r2SCAN ΔSCF on r2SCAN+rVV10 geometries gives a surface Mo atom (bonded to 10 Mo, and to 2 C and Ru of the adsorbate; 0.1 Å below the adsorbate-free surface's top heavy atom) beside intact adsorbed tricarbonyl(2,3-dimethylbutadiene)ruthenium on bare Mo(110) surface (adsorbate coverage of 0.89 per nm²) (remark: its lab check passed, but had no case like this; at best metastable, as a reacted form is lower) a Mo 3d5/2 core-level binding energy (CLBE, Fermi-level reference, aligned to one measured peak) of 227.45 eV, a XPS chemical shift of Mo 3d5/2 from the substrate component of -0.44 eV, an initial-state contribution to the Mo 3d5/2 core-level shift relative to the substrate peak of -0.41 eV and a relaxation contribution to the Mo 3d5/2 chemical shift with respect to the substrate peak of -0.03 eV.
HSE06 on r2SCAN geometries predicts that an O atom (bonded to 3 In and 1 Ga; 3.29 Å from the defect) at interstitial H (charge -1; as a hydroxyl; nearest metals Ga at 2.3 Å, In at 2.6 Å, Ga at 2.7 Å, In at 3.0 Å and Ga at 3.5 Å) in amorphous In-Ga oxide (In:Ga = 2:1) (remark: such values missed their lab check; a learned potential made the glass; it may ionize in a larger cell; metals trap two of the electrons, and in HSE06 such forms are almost never as stable as charge +1; includes a lasting rearrangement of the glass) has a ¹⁷O quadrupole coupling C_Q (eQV_zz/h) of 3.22 MHz.
r2SCAN-D4//rev-vdW-DF2 predicts that Ru(C6H4F3S)(C5H5)(s) (molecular crystal in the P-1 structure, primitive cell of 2 formula units) (remark: the same calculation in rev-vdW-DF2 missed its lab check on differences between like compounds) has an energy of sublimation in the static-lattice approximation of 87.8 kJ mol⁻¹, a heat of sublimation at 298 K of 82.0 kJ mol⁻¹ and a D4 vdW part of the vibrationless sublimation energy of 55.3 kJ mol⁻¹.
r2SCAN gives an In atom (bonded to 4 O; 3.77 Å from the defect) at an O vacancy (charge 0; the missing O was bonded to 2 In, 1 Ga and 1 Zn; nearest metals Zn at 1.4 Å, In at 2.3 Å, In at 2.4 Å, Ga at 2.4 Å and Zn at 3.5 Å) in amorphous phase of In-Ga-Zn-O with 2:1:1 cation stoichiometry (remark: not checked against measurements; a learned potential made the glass; it may ionize in a larger cell; with the core hole its sign may differ) an initial-state chemical shift of the In 1s binding energy from its mean in the defect-free film of 0.17 eV and an initial-state In 1s core-level shift (CLS) from the same atom's binding energy in the pristine structure of -0.01 eV.